{"compound": "perovskite-structured GdScO3", "system": "P21/m film in (001) orientation, strained +2% along both in-plane directions", "method": "r²SCAN+rVV10", "remark": "not checked against measurements", "mean bond distance around Gd [Å]": 2.363, "shortest bond distance involving gadolinium [Å]": 2.254, "Gd effective coordination number": 5.9, "largest gadolinium shift from the ideal position [Å]": 0.37, "mean bond distance around Sc [Å]": 2.110, "shortest bond distance involving scandium [Å]": 2.059}